Computed values

compound	case	method	remark	core-level In 3d binding-energy shift (relative to its element's mean in the defect-free film) [eV]
amorphous InGaZnO4 of low density (5.24 g/cm³)	In atom (neighbours O at 2.15, 2.21, 2.25, 2.30 and 2.48 Å; H at 1.76 Å; nearest metal Zn at 2.91 Å; 1.76 Å from the defect) at an O vacancy holding two H (charge 0; as two H on metals; the missing O was bonded to 2 Ga and 1 Zn; nearest metals Ga at 1.7 Å, Ga at 1.9 Å, Zn at 3.4 Å, In at 3.9 Å and Ga at 4.1 Å)	LAK ΔSCF on r2SCAN geometries	not checked against measurements; a learned potential made the glass	-0.02